DFT results

Bi$_{4}$Sb$_{4}$SeS$_{3}$Te$_{8}$, two-dimensional crystal
functional: SevenNet-0+D3(BJ) (machine-learned potential)
remark: doubtful: the cell and its end members may not have kept one structure
alloy formation energy referenced to the corresponding BiSbSeTe$_{2}$ and BiSbSTe$_{2}$ sheets: 0.061 meV/atom

Bi2Sb2SeSTe4, two-dimensional structure
functional: HSEsol
remark: doubtful: it includes the strain energy of another functional's geometry
alloy formation energy referenced to the corresponding BiSbSeTe$_{2}$ and BiSbSTe$_{2}$ sheets: -0.110 meV/atom